Simulation summary

r2SCAN+rVV10 run on sodium tantalum chloride (NaTaCl₆) (P2₁/c, #14) finished: binding energy per atom relative to free atoms (SOC included) = 3.88 eV atom⁻¹